Calculated properties

Calculations on AsTe2 [P-3m1] with r2SCAN+rVV10 yield a width of hyperbolic range of 0.00 eV and a mean interband ε2 from 800 to 2500 nm of 56. With DFT-r2SCAN, we obtain for Ti2VNi12Al [P-6m2] a width of hyperbolic range of 0.00 eV and a mean interband ε2 from 800 to 2500 nm of 49.